Computed values

We ran r2SCAN+rVV10 on CdCr2S3Se in #44 and found that its average volume per atom is 19.9 Å^3/atom.